YLu3Cu4C4 in I-42m by LDA+SOC (remark: doubtful: it includes the strain energy of another functional's geometry) -> energy of mixing ΔE_mix (reference states: YCuC and LuCuC, both in space group P42/mmc) 1.552 meV atom⁻¹
Y3LuCu4C4 in I-42m by LDA+SOC (remark: doubtful: it includes the strain energy of another functional's geometry) -> energy of mixing ΔE_mix (reference states: YCuC and LuCuC, both in space group P42/mmc) 1.407 meV atom⁻¹